compound, space group, system, functional, remark, result
In2O3 in the amorphous phase, -, "O atom (of a hydroxyl; neighbours In at 2.23 Å (which has 6 O), In at 2.38 Å (5 O), In at 2.59 Å (5 O); H at 0.986 Å; 0.99 Å from the defect) at interstitial H (charge -1; as a hydroxyl; nearest metals In at 2.5 Å, In at 2.6 Å, In at 2.8 Å, In at 2.9 Å and In at 3.0 Å)", r2SCAN ΔSCF, "a learned potential made the glass; it may ionize in a larger cell; metals trap two of the electrons, and in HSE06 such forms are almost never as stable as charge +1; includes a lasting rearrangement of the glass; without the cell's charged background, about 0.2 eV higher per unit of positive charge", ΔBE(O 1s) relative to the O mean in the defect-free film 0.77 eV
amorphous In-Zn oxide (In:Zn = 2:1), -, O atom (of those within 4 Å) whose 1s level changes most at an O vacancy holding two H (charge 0), LAK ΔSCF on r2SCAN geometries, not checked against measurements; a learned potential made the glass; some sites aren't minima in HSE06; some sites include a lasting rearrangement of the glass, "mean O 1s core-level binding-energy shift over 8 sites (relative to the O mean in the defect-free film) -0.27 eV; minimum ΔEB(O 1s) over 8 sites, referenced to the mean for O in the defect-free film -0.86 eV; O 1s BE shift vs. the defect-free film's O mean (highest of 8 sites) 0.31 eV; 1σ spread of the O 1s core-level binding-energy shift over 8 sites 0.38 eV"
amorphous SiO2 with 2.1 OSiMe3 and 2.1 OH per nm², -, "O atom (in O2; bonded to O, and to C of the surface) of reacted O2 (turned into CH3O2 (with CH3 from the slab, on Si)), coverage 0.69 per nm²", r2SCAN ΔSCF on r2SCAN+rVV10 geometries, "not checked against measurements; one small patch, and a learned potential made the glass; the surface is metastable, as it has a lower form; other products may be lower; less sure, as electrons probably drifted into a level that the hole pulls down", shift in O 1s core ionisation energy relative to oxygen attached to 2 H in H2O gas -1.35 eV; core-hole screening part of the O 1s CLS relative to O coordinated to 2 H in an isolated H2O molecule -2.78 eV
clean Co(0001) surface, -, "O atom (bonded to H and C, and to Co of the surface) of intact adsorbed BuOH, surface coverage 1.19 nm⁻²", RPBE ΔSCF on r2SCAN+rVV10 geometries, not checked against measurements, "core-level O 1s binding-energy shift (relative to O bonded to H and C in gaseous BuOH, after adding the adsorbate-free surface's work function) -0.78 eV"
monoclinic ZrO2, P21/c, "Al on Zr's site next to Hf on Zr's site, charge -1, atom: O with 1 Al at 1.86 Å, 1 Zr at 2.03 Å and 1 Hf at 2.14 Å, 1.9 Å from the defect", HSE06 ΔSCF on r2SCAN geometries, such values missed their lab check, O 1s XPS chemical shift vs. the equivalent site in the defect-free crystal -0.25 eV; O 1s core-level binding energy shift relative to the average over O sites in the perfect crystal -0.50 eV
a-HfO2-coated a-InGaZnO4, -, O atom (bonded to 4 Hf at 2.11 to 2.36 Å; 2.7 Å from the defect's centre; 3.4 Å into the amorphous HfO2 from the interface) at an O vacancy (charge +2; 1.9 Å into the amorphous HfO2 from the interface) in a stack, r2SCAN ΔSCF on HSE06 geometries, atoms' shifts narrowly missed their lab check; one small model of the interface; includes a wider rearrangement of the stack; atoms move off their sites; the defect has rebonded away from its first site, O 1s CLS vs. the same atom with the defect absent 0.50 eV
amorphous HfO2/monolayer WSe2 stack, -, O atom (bonded to 3 Hf at 1.96 to 2.24 Å; 1.9 Å from the defect's centre; 3.8 Å into the amorphous HfO2 from the interface) at an O vacancy (charge +2; 4.2 Å into the amorphous HfO2 from the interface) in a stack, r2SCAN ΔSCF on HSE06+D3(BJ) geometries, atoms' shifts narrowly missed their lab check; one small model of the interface; atoms move off their sites, O 1s CLS vs. the same atom with the defect absent 0.86 eV
amorphous Ga-Zn mixed oxide with a molar Ga-to-Zn ratio of 1:1, -, "O atom (neighbours Ga at 1.85 Å (which has 4 O), Ga at 1.96 Å (5 O), Zn at 2.01 Å (4 O), Ga at 2.18 Å (5 O)), quenched structure 5, no defects", LAK ΔSCF on r2SCAN geometries, not checked against measurements; a learned potential made the glass, ΔBE(O 1s) relative to the O mean in the defect-free film 0.24 eV
amorphous SiO2 on amorphous InGaZnO4, -, "O atom (bonded to 2 Zn at 1.94 to 2.06 Å, 1 Ga at 1.97 Å and 1 In at 2.14 Å; 2.8 Å from the defect's centre; 3.4 Å into the amorphous InGaZnO4 from the interface) at an O vacancy with added N (charge -1; 0.9 Å into the amorphous InGaZnO4 from the interface) in a stack", r2SCAN ΔSCF on HSE06 geometries, atoms' shifts narrowly missed their lab check; one small model of the interface, O 1s binding energy shift relative to the average inside the defect-free amorphous InGaZnO4 -0.56 eV
a-Al2O3-coated a-InGaZn4O7, -, O atom (bonded to 1 O at 1.45 Å and 2 Al at 1.93 to 1.99 Å; 2.8 Å from the defect's centre; 2.2 Å into the amorphous Al2O3 from the interface) at interstitial O (charge 0; 1.4 Å into the amorphous Al2O3 from the interface) in a stack, HSE06 ΔSCF, atoms' shifts narrowly missed their lab check; one small model of the interface; includes a wider rearrangement of the stack; atoms move off their sites, O 1s binding energy shift relative to the average inside the defect-free amorphous Al2O3 2.25 eV
clean Pd(111) surface, -, "O atom (in OH; bonded to H, and to 3 Pd of the surface) of the adsorbed product of the step H2O → OH* + H* (H2O dissociates at a bond to H), surface coverage 0.95 nm⁻²", PBEsol ΔSCF on r2SCAN+rVV10 geometries, not checked against measurements; the product may have lower forms, shift in O 1s core ionisation energy (binding energy plus adsorbate-free surface work function) relative to oxygen attached to 2 H in H2O gas -3.81 eV
a-Hf0.5Zr0.5O2-coated a-SiO2, -, O atom (bonded to 1 Zr at 2.05 Å and 2 Hf at 2.11 to 2.13 Å; 5.1 Å from the defect's centre; 2.8 Å into the amorphous Hf0.5Zr0.5O2 from the interface) at an O vacancy (charge 0; 5.6 Å into the amorphous Hf0.5Zr0.5O2 from the interface) in a stack, HSE06 ΔSCF, atoms' shifts narrowly missed their lab check; one small model of the interface; includes a wider rearrangement of the stack, O 1s binding energy shift relative to the average inside the defect-free amorphous Hf0.5Zr0.5O2 -0.03 eV